Calculations on trigonal AuNbTi (space group P-3m1, #164) with r2SCAN+rVV10 yield a volume of 16.9 Å³/atom.
With DFT (PBEsol), we obtain for tetragonal ordered MgS0.5Se0.5 (space group P-4m2, #115) (under uniaxial strain of -2.4% in the [001] direction) a volume of 24.2 Å³/atom.